First-principles data

Within PBEsol, BaNi$_{2}$SbAs (I4mm, no. 107) is found to have a formation energy of -0.60 eV atom⁻¹.